Simulation summary

- NbRu3Co2Al4 (P4mm, tetragonal), (110) slab, 4.2 Å thick film: DFT (r2SCAN) net magnetic moment 0.27 μB per atom
- Hf5MnRh4 (P4/mmm, tetragonal), (110) slab, 6.8 Å thick film: DFT (PBEsol) net magnetic moment 0.17 μB per atom
- Cu2NiPd4 (C2/m, monoclinic): BEEF-vdW net magnetic moment 0.20 μB per atom
- Sc2Co3Ga (P63/mmc, hexagonal): DFT (r2SCAN) net magnetic moment 0.63 μB per atom
- NdTe3 (Cmcm), sheet, 1 layer: LDA+U net magnetic moment 0.75 μB per atom
- FeIrCo4 (Pmmm, orthorhombic): hybrid DFT (HSE06) (remark: not the ground state) net magnetic moment 1.97 μB per atom
- PuRu (Pm-3m), (110) surface, 4.7 Å film: DFT (r2SCAN) (remark: doubtful) net magnetic moment 2.16 μB per atom
- Cs2CrF6 (Fm-3m, cubic), (110) slab, 12.6 Å thick film: DFT (PBEsol) net magnetic moment 0.22 μB per atom